[r2SCAN+U] CrVO3 (R-3): bulk modulus = 229 GPa
[DFT (r2SCAN)] Zr6Cu3Bi2Sb7 (P-4m2): density = 8.22 g/cm³, energy above competing phases = 94 meV/atom, cohesive energy = 4.26 eV/atom, states at Fermi level = 0.48 per eV per atom